First-principles data

## TaTc (No. 221)
r2SCAN + spin-orbit coupling results
remark: The undoped crystal's own electrons and holes change the coefficient by 10 μV/K or more up to 10²¹ per cm³ at 300 K, up to 10²¹ at 600 K and up to 10²¹ at 900 K, and the second set's often at heavier doping and lower temperature too. Those values hang on the overlap, and on giving electrons and holes the same relaxation time. HSE06 gives these bands no gap
intrinsic carrier concentration n_i at T = 300 K: 3.8e+21 per cm³
intrinsic carrier concentration n_i at T = 600 K: 3.8e+21 per cm³
intrinsic carrier concentration n_i at T = 900 K: 3.8e+21 per cm³

## cubic antiperovskite Rb3AuO
HSE06 + spin-orbit coupling results
intrinsic carrier concentration n_i at T = 600 K: 2.8e+16 per cm³
intrinsic carrier concentration n_i at T = 900 K: 1.1e+18 per cm³

## 3R-GaSe
HSE06 + spin-orbit coupling results
intrinsic carrier concentration n_i at T = 900 K: 7.5e+14 per cm³

## Nb5Ga13 (No. 65)
HSE06 + spin-orbit coupling results
intrinsic carrier concentration n_i at T = 300 K: 3.2e+21 per cm³
intrinsic carrier concentration n_i at T = 600 K: 3.2e+21 per cm³
intrinsic carrier concentration n_i at T = 900 K: 3.3e+21 per cm³

## Ge2Sb2Se5 (No. 164)
r2SCAN + spin-orbit coupling results
remark: The undoped crystal's own electrons and holes change the coefficient by 10 μV/K or more up to 10¹⁸ per cm³ at 600 K and up to 10¹⁹ at 900 K, and the second set's often at heavier doping and lower temperature too. Those values hang on the gap, and on giving electrons and holes the same relaxation time. r2SCAN usually makes a gap too narrow. HSE06 gives these bands a gap of 0.38 eV
intrinsic carrier concentration n_i at T = 300 K: 1.5e+16 per cm³
intrinsic carrier concentration n_i at T = 600 K: 9.6e+17 per cm³
intrinsic carrier concentration n_i at T = 900 K: 7e+18 per cm³

## α-As2Te3 (No. 12)
HSE06 + spin-orbit coupling results
intrinsic carrier concentration n_i at T = 300 K: 1e+14 per cm³
intrinsic carrier concentration n_i at T = 600 K: 1.3e+17 per cm³
intrinsic carrier concentration n_i at T = 900 K: 2.4e+18 per cm³

## Ti3Pt4Sb4 (No. 121)
HSE06 + spin-orbit coupling results
intrinsic carrier concentration n_i at T = 900 K: 9e+16 per cm³

## Mg3HgO4 (Cmmm)
r2SCAN + spin-orbit coupling results
remark: The undoped crystal's own electrons and holes change the coefficient by 10 μV/K or more up to 10¹⁸ per cm³ at 900 K, and the second set's often at heavier doping and lower temperature too. Those values hang on the gap, and on giving electrons and holes the same relaxation time. r2SCAN usually makes a gap too narrow. HSE06 gives these bands a gap of 2.09 eV
intrinsic carrier concentration n_i at T = 900 K: 5.1e+16 per cm³

## Ag2HgSiTe2Se2 (No. 5)
r2SCAN + spin-orbit coupling results
remark: The undoped crystal's own electrons and holes change the coefficient by 10 μV/K or more up to 10¹⁸ per cm³ at 600 K and up to 10¹⁹ at 900 K, and the second set's often at heavier doping and lower temperature too. Those values, of which some even have their sign reversed, hang on the gap, and on giving electrons and holes the same relaxation time. r2SCAN usually makes a gap too narrow. HSE06 gives these bands a gap of 0.88 eV
intrinsic carrier concentration n_i at T = 300 K: 3.2e+14 per cm³
intrinsic carrier concentration n_i at T = 600 K: 1.6e+17 per cm³
intrinsic carrier concentration n_i at T = 900 K: 2.1e+18 per cm³

## Sc2Se3 (No. 148)
r2SCAN + spin-orbit coupling results
remark: The undoped crystal's own electrons and holes change the coefficient by 10 μV/K or more up to 10¹⁸ per cm³ at 900 K, and the second set's often at heavier doping and lower temperature too. Those values hang on the gap, and on giving electrons and holes the same relaxation time. r2SCAN usually makes a gap too narrow. HSE06 gives these bands a gap of 1.68 eV
intrinsic carrier concentration n_i at T = 600 K: 2.1e+15 per cm³
intrinsic carrier concentration n_i at T = 900 K: 1.7e+17 per cm³

## pyrargyrite (Ag3SbS3)
HSE06 + spin-orbit coupling results
intrinsic carrier concentration n_i at T = 900 K: 2.4e+15 per cm³

## ordered ZnTe0.8Se0.2 (No. 156)
HSE06 + spin-orbit coupling results
intrinsic carrier concentration n_i at T = 600 K: 8.9e+13 per cm³
intrinsic carrier concentration n_i at T = 900 K: 8.7e+15 per cm³